[transition-state theory with Eckart tunneling on PW6B95-D3(BJ)//ωB97X-D3(BJ)] oxidative addition step Rh(acac)(CO) (g) + NH3 (g) → RhH(acac)(NH2)(CO) (g), acac: acetylacetonate (remark: the same calculation in ωB97M-V missed its lab check on rates; may be far slower at low pressure; the pair may be trapped as a complex): log10 of the rate constant in cm³ molecule⁻¹ s⁻¹ (100 °C, high-pressure limit) = -15.0, log10 of the rate constant in cm³ molecule⁻¹ s⁻¹ (200 °C, high-pressure limit) = -14.7, log10 of the rate constant in cm³ molecule⁻¹ s⁻¹ (300 °C, high-pressure limit) = -14.5, log10 of the rate constant in cm³ molecule⁻¹ s⁻¹ (400 °C, high-pressure limit) = -14.3